DFT results

According to HSE06 ΔSCF on r2SCAN+rVV10 geometries, a surface Hf atom (bonded to 6 O, and to O of the adsorbate; 1.6 Å below the adsorbate-free surface's top heavy atom) beside intact adsorbed RuCpEt(CO)2 on hydroxylated m-HfO2(-111) with terminal and bridging OH coverages of 2.3 and 2.3 nm⁻² (θ = 0.76 nm⁻²) (remark: its lab check passed, but had no case like this; less sure for a transition metal in a compound) has a core-level Hf 4f7/2 binding-energy shift (relative to the substrate's own line) of 0.34 eV.